Calculations on Pb on the Si site (Pb_Si) in RuPdGeSi [Pmn21, No. 31] (on 1 of 8 sublattice sites) with r2SCAN yield an a-axis lattice constant of 3.217 angstrom, a lattice parameter b of 5.712 angstrom, a cell length c of 6.555 angstrom, a mean distance between the dopant and its 8 nearest neighbours of 2.728 angstrom and a relative change in volume per atom of 2.967 %.